Crystal & Symmetry & expt. & Functional & Result \\
\hline
GdAlO3 & R-3c & GdAlO3 (Pnma): bulk modulus 203 GPa & r2SCAN & slope of ω(P) for the highest-energy phonon 5.5 cm-1/GPa; mode Grüneisen parameter γ of the highest optical phonon 1.49; minimum phonon Gruneisen parameter with a low-frequency cutoff of 50 cm-1 0.22; K 210 GPa \\
Na$_{2}$PdCl$_{4}$ (disodium tetrachloropalladate) & No. 130 & - & r2SCAN & slope of ω(P) for the highest-energy phonon 4.9 cm-1/GPa; mode Grüneisen parameter γ of the highest optical phonon 0.30; minimum phonon Gruneisen parameter with a low-frequency cutoff of 50 cm-1 0.22; K 19 GPa \\
Al2AsP & I-42d & - & r2SCAN & slope of ω(P) for the highest-energy phonon 7.2 cm-1/GPa; mode Grüneisen parameter γ of the highest optical phonon 1.41; minimum phonon Gruneisen parameter with a low-frequency cutoff of 50 cm-1 -1.1; K 83 GPa \\
V$_{5}$Ge$_{3}$B & No. 193 & - & r2SCAN & slope of ω(P) for the highest-energy phonon 3.3 cm-1/GPa; mode Grüneisen parameter γ of the highest optical phonon 0.72; K 134 GPa \\